Simulation summary

In<sub>2</sub>S<sub>2</sub>BrI (Pmm2)
functional: HSE06+D3(BJ)
formation energy per atom: -0.91 eV per atom

anatase TiO<sub>2</sub>
functional: RPA@r²SCAN
formation energy per atom: -3.19 eV per atom
measured: formation enthalpy = -224.6 kcal/mol (anatase, 298 K)

CsK<sub>2</sub>Au<sub>3</sub>Bi<sub>2</sub> (R-3m)
functional: AM05
formation energy per atom: -0.35 eV per atom

Zr2SiGeO8 (I-4m2)
functional: r²SCAN+D3(BJ)-ATM
formation energy per atom: -3.13 eV per atom

Hg<sub>5</sub>Se<sub>4</sub>Te (R3m)
functional: DFT-LDA
remark: doubtful: it includes the strain energy of another functional's geometry
formation energy per atom: -0.14 eV per atom

NbRu (Pmmn)
functional: RPA@r²SCAN
remark: doubtful: it includes the strain energy of another functional's geometry
formation energy per atom: 0.07 eV per atom

MgAg<sub>4</sub>Zn<sub>2</sub>Ga (P4/mmm)
functional: DFT-LDA
remark: doubtful: it includes the strain energy of another functional's geometry
formation energy per atom: -0.09 eV per atom

Ca<sub>4</sub>Au (Pm-3m)
functional: DFT-LDA
formation energy per atom: -0.31 eV per atom

HfTi<sub>2</sub>C<sub>3</sub> (P3m1)
functional: LAK
remark: doubtful: it includes the strain energy of another functional's geometry
formation energy per atom: -0.73 eV per atom

Ti4Cu (I4/mmm)
functional: SevenNet-l3i5 (machine-learned potential)
formation energy per atom: -0.06 eV per atom

PbCdSnSe<sub>3</sub> (P3m1)
functional: DFT (PBEsol)
formation energy per atom: -0.48 eV per atom

AuCrSe<sub>2</sub> (R3m)
functional: r²SCAN+rVV10
formation energy per atom: -0.42 eV per atom

CaTiPt2Ge (I-4m2)
functional: DFT (r2SCAN)
formation energy per atom: -0.91 eV per atom

YHSe<sub>2</sub> (Pmn2<sub>1</sub>)
functional: vdW-DF3-opt1
formation energy per atom: -1.19 eV per atom

CuCdAlS<sub>3</sub> (Cm)
functional: DFT (PBEsol)
formation energy per atom: -0.75 eV per atom

MoRu (Pmmn)
functional: DFT (PBEsol)
formation energy per atom: 0.12 eV per atom

VAuGa<sub>2</sub> (P4/mmm)
functional: hybrid DFT (HSE06)
formation energy per atom: -0.18 eV per atom

ZnInAlSe<sub>4</sub> (I-4)
functional: DFT (PBEsol)
formation energy per atom: -0.68 eV per atom

Hf<sub>3</sub>VC<sub>2</sub>N<sub>2</sub> (P4mm)
functional: DFT (r2SCAN)
formation energy per atom: -1.35 eV per atom

Hg<sub>4</sub>Zn<sub>4</sub>Se<sub>3</sub>S<sub>5</sub> (P1)
functional: DFT (r2SCAN)
formation energy per atom: -0.58 eV per atom

Pd2Tl3 (P-3m1)
functional: SCAN
remark: doubtful: it includes the strain energy of another functional's geometry
formation energy per atom: -0.17 eV per atom

TeAsBr (P6<sub>3</sub>mc)
functional: r²SCAN+D3(BJ)
formation energy per atom: -0.34 eV per atom

AgCuCdGeSe<sub>3</sub>S (P1)
functional: hybrid DFT (HSE06)
formation energy per atom: -0.45 eV per atom

Pd2B (I4/mcm)
functional: SevenNet-l3i5 (machine-learned potential)
formation energy per atom: -0.13 eV per atom

SmTlSe<sub>2</sub> (R-3m)
functional: DFT (PBEsol)
formation energy per atom: -1.22 eV per atom

RbZnCdBO3Cl2 (R3)
functional: hybrid DFT (HSE06)
formation energy per atom: -1.88 eV per atom

ScTi<sub>5</sub>Ru<sub>2</sub>Al<sub>4</sub> (I4mm)
functional: DFT (r2SCAN)
formation energy per atom: -0.49 eV per atom

TaWSi2C4 (P3m1)
functional: DFT (PBEsol)
formation energy per atom: 0.13 eV per atom

InPbSb (P63mc)
functional: PET-MAD-S 1.6 (machine-learned potential)
formation energy per atom: -0.04 eV per atom

Ta<sub>4</sub>Ni<sub>7</sub>Ir (C2/m)
functional: r²SCAN+rVV10
formation energy per atom: -0.21 eV per atom

CdLuAlSe<sub>3</sub>Te (P1)
functional: DFT (PBEsol)
formation energy per atom: -0.85 eV per atom

CsIF<sub>6</sub> (R-3)
functional: DFT-LDA
remark: doubtful: it includes the strain energy of another functional's geometry
formation energy per atom: -2.25 eV per atom